Computed values

According to PBE, Ta2O5 in I4/mmm (remark: without LO-TO splitting) has a top zone-centre optical mode of 1016 1/cm.
At the r2SCAN+D3(BJ) level, ordered InTe0.5Se0.5 in P3m1, #156 shows an elastic constant C13 of 10.90 GPa, an elastic constant C33 of 29.02 GPa, an elastic constant C44 of 8.96 GPa and a Hill-averaged Poisson ratio of 0.259.
According to LDA, ordered Al0.5In0.5Sb in P-4m2, #115 (+0.75% uniaxial strain along [001]) has a cell length a of 4.440 angstrom, a lattice parameter c of 6.326 angstrom, a ρ of 5.131 g/cm³, an average nearest-neighbor distance of 2.699 angstrom, a shortest Al nearest-neighbour distance of 2.671 angstrom and a maximum distance from Al to its first-shell neighbors of 2.671 angstrom.
According to PBE, zinc hafnium tin nitride (Zn2HfSnN4) in Pc, #7 has an electron band mass of 0.21 mₑ.
According to PBEsol, MnFe2Pt3Ni6 in Pmm2 (+1.2% biaxial strain in the (100) plane) has a total magnetic moment per atom of 1.19 μ_B/atom.
At the PET-MAD-S 1.6 (machine-learned potential) level, ordered In0.5Al0.5As0.5Sb0.5 in Pmm2, #25 (+1% biaxial strain in the (001) plane, other dimensions held) (remark: without LO-TO splitting) shows a top zone-centre optical mode of 319 1/cm.
At the MACE-MPA-0 (machine-learned potential) level, ZnIn2SiO6 in P-6m2, #187 shows an elastic constant C44 of 46.16 GPa.
According to PBE, In4NPAs2 in R3m, #160 (-1.5% uniaxial strain along [0001]) has a cell length a of 4.152 angstrom, a lattice parameter c of 40.28 angstrom, a ρ of 5.418 g/cm³, an average nearest-neighbor distance of 2.463 angstrom, a shortest N nearest-neighbour distance of 2.173 angstrom and a maximum distance from N to its first-shell neighbors of 2.449 angstrom.